Computed values

hybrid DFT (HSE06) gives BaPd5Ga2 (Immm) (remark: doubtful: it includes the strain energy of another functional's geometry) an enthalpy of formation of -0.79 eV atom⁻¹.
DFT (r2SCAN) gives AgCu₅ (P4/mmm, no. 123) an enthalpy of formation of 0.06 eV atom⁻¹.
optB88-vdW gives majindeite (Mg₂Mo₃O₈) (remark: doubtful: it includes the strain energy of another functional's geometry) an enthalpy of formation of -2.50 eV atom⁻¹.
DFT (PBEsol) gives Nb4Ir4Ga2BiSb (I-4) an enthalpy of formation of -0.44 eV atom⁻¹.
DFT (PBEsol) predicts that Nb₄Co₄SiGe₃ (P4̄3m, no. 215) has an enthalpy of formation of -0.61 eV atom⁻¹.
DFT (r2SCAN) predicts that V4Rh4Co (I4/mmm) has an enthalpy of formation of -0.29 eV atom⁻¹.
MS-PBEl predicts that MnNiS₄ (C2/m, no. 12) (remark: doubtful: it includes the strain energy of another functional's geometry) has an enthalpy of formation of -0.36 eV atom⁻¹.
vdW-DF-cx predicts that Tl₂LiAgIBrCl₂ (Pmm2, no. 25) has an enthalpy of formation of -1.02 eV atom⁻¹.
DFT (PBEsol) gives Ti₂Ge (I4/mcm, no. 140) an enthalpy of formation of -0.63 eV atom⁻¹.
rev-vdW-DF2 gives LaNiAu₂ (Cmcm, no. 63) (remark: doubtful: it includes the strain energy of another functional's geometry) an enthalpy of formation of -0.64 eV atom⁻¹.
hybrid DFT (HSE06) predicts that Cd₃Zn₂S₂Te₃ (Imm2, no. 44) has an enthalpy of formation of -0.66 eV atom⁻¹.
DFT (PBEsol) gives TaPd9In2 (I4/mmm) an enthalpy of formation of -0.51 eV atom⁻¹.